Simulation summary

harmonic transition-state theory on rev-vdW-DF2 run on reaction Rh(EtCp)(chd)* + H* → Rh(chd)* + EtCpH* on Rh(100), EtCpH: 1-ethylcyclopentadiene, chd: 1,3-cyclohexadiene (remark: this method missed its lab check on barriers; the path may rise further; only an estimate, as no saddle converged) finished: log10 of the forward rate constant in s⁻¹ (200 °C, per site at unit coverages) = 11.5, log10 of the forward rate constant in s⁻¹ (300 °C, per site at unit coverages) = 11.8, log10 of the forward rate constant in s⁻¹ (400 °C, per site at unit coverages) = 12.1, log10 of the backward rate constant in s⁻¹ (300 °C, per site at unit coverages) = -4.4
harmonic transition-state theory on r²SCAN+rVV10//rev-vdW-DF2 run on SiF₂CH₃* → SiFCH₃* + F* on the Si-terminated Mo₅Si₃(110) surface (remark: the same calculation in rev-vdW-DF2 missed its lab check on barriers) finished: log10 of the forward rate constant in s⁻¹ (200 °C) = 7.0, log10 of the forward rate constant in s⁻¹ (300 °C) = 8.0, log10 of the forward rate constant in s⁻¹ (400 °C) = 8.7, log10 of the backward rate constant in s⁻¹ (300 °C, per site at unit coverages) = 9.0